Calculated properties

Rb2BaZnF6 (P4/mmm) / PET-MAD-S 1.6+D3(BJ) (machine-learned potential) / shear modulus (Hill average) 15.56 GPa / Young's modulus (Hill average) 41.62 GPa / elastic constant C11 95.61 GPa / elastic constant C12 17.57 GPa / elastic constant C13 15.59 GPa / elastic constant C33 94.66 GPa
Sc3Ga2AlN6 (Cm) / SevenNet-l3i5+D3(BJ) (machine-learned potential) / shear modulus (Hill average) 53.37 GPa / Young's modulus (Hill average) 143.1 GPa / Poisson's ratio (Hill average) 0.340 / longitudinal speed of sound in a polycrystal 7.170 km/s / transverse speed of sound in a polycrystal 3.530 km/s / elastic Debye temperature 509.1 K
InGaS2 (P-6m2) / r2SCAN+D3(BJ) / shear modulus (Hill average) 19.27 GPa / Young's modulus (Hill average) 48.50 GPa / elastic constant C11 96.72 GPa / elastic constant C12 29.14 GPa / elastic constant C13 9.23 GPa
Hg5S4Se (R3m) / MACE-MPA-0 (machine-learned potential) / shear modulus (Hill average) 14.10 GPa / Young's modulus (Hill average) 38.36 GPa / elastic constant C11 65.49 GPa / elastic constant C12 38.74 GPa / elastic constant C13 31.38 GPa / elastic constant C33 78.79 GPa
Al3NP2 (P3m1) / revPBE / shear modulus (Hill average) 49.06 GPa / Young's modulus (Hill average) 125.0 GPa / elastic constant C11 153.3 GPa / elastic constant C12 58.76 GPa / elastic constant C13 48.91 GPa / elastic constant C33 217.4 GPa
Sn6PbSi3 (Cm) / SevenNet-0 (machine-learned potential) / shear modulus (Hill average) 13.26 GPa / Young's modulus (Hill average) 36.30 GPa / Poisson's ratio (Hill average) 0.369 / longitudinal speed of sound in a polycrystal 3.495 km/s / transverse speed of sound in a polycrystal 1.591 km/s / elastic Debye temperature 168.5 K
Te2Ta2S9 (Fdd2) / MACE-MPA-0+D3(BJ) (machine-learned potential) / shear modulus (Hill average) 9.79 GPa / Young's modulus (Hill average) 26.25 GPa / Poisson's ratio (Hill average) 0.340 / longitudinal speed of sound in a polycrystal 2.843 km/s / transverse speed of sound in a polycrystal 1.399 km/s / elastic Debye temperature 164.2 K
Cs2MoNaF6 (Fm-3m) / PBE / shear modulus (Hill average) 16.60 GPa / Young's modulus (Hill average) 42.76 GPa / elastic constant C11 51.60 GPa / elastic constant C12 24.55 GPa / elastic constant C44 19.04 GPa / largest spin moment on one atom 1.706 μB
InSb (F-43m), on the lattice of GaSb / PBEsol / shear modulus (Hill average) 16.72 GPa / Young's modulus (Hill average) 47.53 GPa / elastic constant C11 113.4 GPa / elastic constant C12 93.58 GPa / elastic constant C44 23.75 GPa; vs experiment: unstrained InSb (zincblende, F-43m): shear modulus = 24.2 GPa (isotropic polycrystal average), Young's modulus = 61.9 GPa (isotropic polycrystal average)
Ta3Nb4Ru7 (P4mm) / PET-OMat-S (machine-learned potential) / shear modulus (Hill average) 67.05 GPa / Young's modulus (Hill average) 182.6 GPa / elastic constant C11 326.8 GPa / elastic constant C12 146.8 GPa / elastic constant C13 183.0 GPa / elastic constant C33 298.3 GPa
Sc4GaAl2N7 (R3m) / PET-OMat-S+D3(BJ) (machine-learned potential) / shear modulus (Hill average) 133.4 GPa / Young's modulus (Hill average) 332.8 GPa / elastic constant C11 431.6 GPa / elastic constant C12 130.8 GPa / elastic constant C13 100.3 GPa / elastic constant C33 447.9 GPa
Fe2CoPtB2 (Cm) / SevenNet-0 (machine-learned potential) / shear modulus (Hill average) 46.24 GPa / Young's modulus (Hill average) 129.9 GPa